Calculated properties

Calculations on YBO$_{2}$Se (space group Cmc2$_{1}$, no. 36) with DFT (PBEsol) yield a mean electronic dielectric constant ε$_{∞}$ of 4.357 and a polarization-averaged long-wavelength refractive index of 2.087.